DFT (r2SCAN) predicts that an O atom (bonded to 4 In; 3.19 Å from the defect) at interstitial H (charge -1; as H on metal; nearest metals In at 1.9 Å, In at 2.0 Å, In at 2.8 Å, In at 2.8 Å and In at 3.1 Å) in In2O3 (amorphous) (remark: not checked against measurements; a learned potential made the glass; usually not the lowest form at this charge; includes a lasting rearrangement of the glass; without the cell's charged background, about 0.2 eV higher per unit of positive charge; with the core hole its sign may differ) has a ΔEB(O 1s, initial state) with respect to the pristine-film O average of 0.27 eV and an O 1s binding energy shift in the initial-state approximation, relative to the same atom without the defect of -0.15 eV.